DFT results

HSE06 hybrid DFT run on (110) Ti₃Ca₂O₈ surface [#12], 5.2 Å thick film finished: average nearest-neighbor distance = 1.877 angstrom, film thickness measured between the outermost atomic centers = 4.799 angstrom, shortest interatomic distance = 1.698 angstrom
DFT (PBEsol) run on ZrMgK₂Se₃S [#6] finished: speed of sound (shear waves, polycrystal) = 2.558 km/s, Debye temperature ΘD from the average sound velocity = 290.0 K
HISS run on Pt₆Ba₂GeAs [#166] finished: density of states within about 0.2 eV of the Fermi energy = 0.335 states/eV per atom
HSE06 hybrid DFT run on Ag₈Au₃, (100)-oriented film, ~9 Å thick ({510} of the parent cubic lattice), outermost Ag replaced by Zn finished: density of states within about 0.2 eV of the Fermi energy = 0.229 states/eV per atom
r2SCAN meta-GGA run on Ag₂Mo₅ [#139] finished: density of states within about 0.4 eV of the Fermi energy = 0.785 states/eV per atom
r²SCAN+D4 run on K2HSBr [P21/m], (010) surface, 7.2 Å film finished: calculated bandgap = 3.63 eV
HSE06 hybrid DFT run on BaCaZn2Sn2 [P-3m1], (11-20) surface, 7.0 Å film (remark: doubtful) finished: calculated direct band gap = 0.261 eV
SevenNet-l3i5 (machine-learned potential) run on TaSe₂ [#187], cadmium-for-tantalum substitution (site 3 of 3), substitution level 1/12 (remark: doubtful: it includes the strain energy of another functional's geometry) finished: substitution energy = 2.10 eV
r²SCAN+D3(BJ) run on WNbCl₈ [#5] finished: formation energy per atom = -1.31 eV per atom
DFT (PBEsol) run on (110) AgNiSc₂ surface [#123], 9.0 Å thick film finished: density of states within about 0.2 eV of the Fermi energy = 0.899 states/eV per atom
HISS+SOC run on Hg₂ZnSnS₄ [#111] finished: calculated bandgap = 0.97 eV
WC run on (101̄0) AlAgSe₂ surface [#166], 6.4 Å thick film (remark: doubtful: it includes the strain energy of another functional's geometry) finished: specific surface energy = 0.24 J/m²
MACE-MPA-0+D3(BJ) (machine-learned potential) run on CsVSe3 [C2221], (110) surface, 6.5 Å film (remark: doubtful) finished: specific surface energy = 0.30 J/m²
HSE12s run on Cr4BiSe8 [R-3m], neutral Cr vacancy (site 1 of 2), 26-atom cell finished: net magnetic moment of the simulation cell (spin only) = 16.95 μ_B, maximum local spin moment = 3.223 μ_B
HSE06 hybrid DFT run on (101̄0) ZnHf₂C surface [#194], 11.2 Å thick film finished: density of states within about 0.2 eV of the Fermi energy = 0.458 states/eV per atom
DFT-LDA run on YRh7 [Fm-3m], neutral Rh vacancy (next to 12 Rh), 32-atom cell, Y-rich (remark: doubtful: it includes the strain energy of another functional's geometry) finished: formation energy = 3.09 eV
r2SCAN meta-GGA run on (100) Rh₅Ta₄ surface [#139], 8.4 Å thick film finished: density of states within about 0.2 eV of the Fermi energy = 0.825 states/eV per atom
rev-vdW-DF2 run on GaRh₂V [#123], copper-for-rhodium substitution, substitution level 1/16 finished: density of states within about 0.4 eV of the Fermi energy = 0.646 states/eV per atom
rMS-RPBEl run on Al₃RuNb₈C₄ [#44], neutral missing niobium atom (site 2 of 4), 32-atom supercell, elemental reference states (remark: doubtful: it includes the strain energy of another functional's geometry) finished: formation energy = 3.81 eV
r2SCAN meta-GGA run on Bi₂Sr₄S [#139] finished: formation energy per atom = -1.44 eV per atom
HSE06 hybrid DFT run on (110) AlZn₄Au₅ surface [#123], 6.7 Å thick film finished: calculated bandgap = 0.00 eV
TM run on PbO₂ [#12] finished: density of states within about 0.2 eV of the Fermi energy = 0.155 states/eV per atom
DFT (PBEsol) run on (101) Rh₄IrNb₅ surface [#123], 5.6 Å thick film finished: specific surface energy = 2.81 J/m²
HSE06+D3(BJ) run on Bi₂Sb₄SeTe₈ [#12], 2D slab, 2-layer stack finished: calculated direct band gap = 0.785 eV, directional harmonic mean hole mass ⟨1/mh*⟩⁻¹ = 0.634 m_e
DFT (PBEsol) run on Pd₃CoLa₈ [#166] finished: density of states within about 0.4 eV of the Fermi energy = 1.173 states/eV per atom
r2SCAN meta-GGA run on AuPt₈ [#139], neutral gold-on-platinum antisite (next to 2 Au and 10 Pt), periodic cell with 27 atoms finished: density of states within about 0.4 eV of the Fermi energy = 1.350 states/eV per atom
HSE06 hybrid DFT run on Al₅InP₂As₄ [#1] finished: calculated largest energy gap near the Fermi level = 2.326 eV, calculated energy separation between the highest filled and lowest empty states = 2.326 eV
HSE06 hybrid DFT run on (010) SnPb₄S₃Se₂ surface [#8], 4.2 Å thick film finished: specific surface energy = 0.14 J/m²
r²SCAN+D3(BJ) run on SnZr₄Se₅Te₅ [#156], neutral tin-on-tellurium antisite (site 4 of 5), periodic cell with 45 atoms finished: density of states within about 0.4 eV of the Fermi energy = 0.308 states/eV per atom
DFT-LDA run on Cs2TlMnCl6 [Fm-3m] finished: density of states within about 0.2 eV of the Fermi energy = 0.232 states/eV per atom, degree of spin polarisation around EF = 100 %, maximum local spin moment = 3.872 μ_B
DFT (PBEsol) run on AgMgBa [#62] finished: density of states within about 0.4 eV of the Fermi energy = 0.696 states/eV per atom
HSE06 hybrid DFT run on LaRhIn2 [Cmcm], (001) surface, 7.9 Å film finished: density of states within about 0.2 eV of the Fermi energy = 0.519 states/eV per atom